Simulation summary

r2SCANh gives Ba₃HfZrO₇ (barium hafnium zirconium oxide) in Cmcm (remark: doubtful: it includes the strain energy of another functional's geometry) a mixing energy relative to Ba₃Hf₂O₇ and Ba₃Zr₂O₇ in the I4/mmm structure of -0.200 meV/atom.